First-principles data

Within TPSS, rock-salt TaC (Fm-3m) is found to have a density of states within about 0.2 eV of the Fermi level of 0.313 states/eV per atom and a mean Fermi velocity of 9.530 10⁵ m/s.
MnFe2Co4Pd2 (P3m1) was studied in HSE06, where its calculated band gap equals 0.00 eV.
ZnGaF5 (Immm) was studied in r²SCAN, where its formation energy equals -2.71 eV/atom.
La2OsRu2Ni (C2/m) was studied in optPBE-vdW, where its density of states within about 0.2 eV of the Fermi level equals 0.710 states/eV per atom.
Within r²SCAN, hexagonal Laves phase Mn2Co3Ge (P63/mmc) (under biaxial strain of -1.5% in the (11-20) plane, other dimensions fixed) is found to have a mean distance to the nearest neighbour of 2.437 Å, a shortest distance from Mn to its first shell of neighbours of 2.732 Å and a longest distance from Mn to its first shell of neighbours of 2.939 Å.
Ba4Hf3O10 (I4/mmm) (uniaxial [001] strain of -3%) was studied in PET-OMAD-S (machine-learned potential), where its energy relative to the unstrained cell equals 10.15 meV/atom and its uniaxial stress, positive in tension equals -7.415 GPa.
Within PET-OMat-S (machine-learned potential), NbCo4Al5 (P4/mmm) is found to have a volume of 12.6 Å³/atom.
Ta4V (I4/m) was studied in PET-OMat-S (machine-learned potential), where its volume equals 17.4 Å³/atom.
Within PBEsol, LuScNb2Si2 (Ima2) is found to have a density of states within about 0.4 eV of the Fermi level of 0.726 states/eV per atom.
LaZnGa (C2/m) was studied in PET-OMat-S (machine-learned potential), where its lowest optical phonon at the zone centre (negative if imaginary) equals 62.91 cm⁻¹.
Cs2CdTe2 (Ibam) was studied in r²SCAN (remark: doubtful), where its hole mass (harmonic mean over directions) equals 1.346 m_e.
Within PET-OMAD-S (machine-learned potential), Ge3SnS3Te (Amm2) is found to have a lowest optical phonon at the zone centre (negative if imaginary) of -67.42 cm⁻¹.
Within SevenNet-0 (machine-learned potential), Mn2RhN (P-6m2) (remark: without LO-TO splitting) is found to have a highest zone-center phonon of 591 cm-1.
Co4PtNi (P-6m2) was studied in vdW-DF, where its calculated band gap equals 0.00 eV.
Within rev-vdW-DF2, fluorite-type SrCl2 (Fm-3m) is found to have an energy relative to the P63/mmc structure of -140.2 meV/atom.
Within r²SCAN, Li3Ge (Fm-3m) is found to have a volume of 14.9 Å³/atom.
Within BEEF-vdW, Ag2CuSbTe4 (I-42m) is found to have a calculated band gap of 0.00 eV.
Within PBEsol, HfMnAu6 (C2/m) (uniaxial [010] strain of +1.2%) is found to have a longest distance from Hf to its first shell of neighbours of 2.944 Å and a mean transverse strain of -0.497 %.
Zn3SSeTe (Imm2) (+1.5% uniaxial strain along [010]) was studied in GLLB-SC, where its calculated smallest direct gap equals 1.904 eV.
Within SOGGA, Hf2TiVO8 (Imm2) (remark: doubtful) is found to have a density of states within about 0.4 eV of the Fermi level of 0.295 states/eV per atom.
Within PBEsol, YGaSiGe (P4/mmm) is found to have a volume of 18.4 Å³/atom.
MoW5Ir4Ni2 (Cm) was studied in HSE06, where its density of states within about 0.4 eV of the Fermi level equals 0.575 states/eV per atom.
Within rVV10, Sn3PtSSe7 (Cm) is found to have a formation energy of -0.33 eV/atom.
Within HSE06, Ba2ScNbO6 (Amm2) (-4.5% equibiaxial strain in (010)) is found to have a calculated band gap of 2.20 eV.